Zr$_{3}$Ru$_{2}$RhGa$_{3}$ in P$\bar{6}$2m; r²SCAN; spectral reflectance R(λ) at 450 nm: 55 %; spectral reflectance R(λ) at 550 nm: 50 %; spectral reflectance R(λ) at 633 nm: 47 %; spectral reflectance R(λ) at 650 nm: 46 %
YNi$_{2}$Cu in R$\bar{3}$m; r²SCAN; spectral reflectance R(λ) at 450 nm: 58 %; spectral reflectance R(λ) at 550 nm: 59 %; spectral reflectance R(λ) at 633 nm: 61 %; spectral reflectance R(λ) at 650 nm: 61 %
Co$_{2}$CuGa$_{3}$ in P4/mmm; r²SCAN; spectral reflectance R(λ) at 450 nm: 42 %; spectral reflectance R(λ) at 550 nm: 49 %; spectral reflectance R(λ) at 633 nm: 50 %; spectral reflectance R(λ) at 650 nm: 51 %
Sc$_{2}$MgMo in Pmmm; r²SCAN; spectral reflectance R(λ) at 450 nm: 51 %; spectral reflectance R(λ) at 550 nm: 52 %; spectral reflectance R(λ) at 633 nm: 48 %; spectral reflectance R(λ) at 650 nm: 48 %
Zn$_{2}$Ga$_{6}$Al in R3; r²SCAN; spectral reflectance R(λ) at 450 nm: 86 %; spectral reflectance R(λ) at 550 nm: 85 %; spectral reflectance R(λ) at 633 nm: 86 %; spectral reflectance R(λ) at 650 nm: 86 %
TaPt$_{5}$Cu$_{2}$ in I4/mmm; r²SCAN; spectral reflectance R(λ) at 450 nm: 61 %; spectral reflectance R(λ) at 550 nm: 58 %; spectral reflectance R(λ) at 633 nm: 59 %; spectral reflectance R(λ) at 650 nm: 59 %
ZrTiTe$_{4}$ in C2/m; r2SCAN+rVV10; spectral reflectance R(λ) at 450 nm: 34 %; spectral reflectance R(λ) at 550 nm: 31 %; spectral reflectance R(λ) at 633 nm: 37 %; spectral reflectance R(λ) at 650 nm: 40 %
Sr2Rh3ZnSn4 in P-4m2; r²SCAN; spectral reflectance R(λ) at 450 nm: 47 %; spectral reflectance R(λ) at 550 nm: 53 %; spectral reflectance R(λ) at 633 nm: 54 %; spectral reflectance R(λ) at 650 nm: 55 %